DFT results

| formula | case | theory | remark | isotropic hyperfine coupling constant a_iso for ¹¹⁵In [MHz] | b(¹¹⁵In) (A∥ = a + 2b) [MHz] |
|---|---|---|---|---|---|
| InP (indium phosphide) | defect pair of S on the P site and O on the P site (SP–OP), charge +1, spin 1/2, about Cs symmetry, nucleus: In with 1 O at 2.31 Å, 2 P at 2.58 Å and 1 S at 2.72 Å, with the most spin | r2SCAN on HSE06 geometries | this charge is never the stable one; the isotropic part lacks core polarization; in a test radical the isotropic part was over 25% off the all-electron value | 2190 | 26.9 |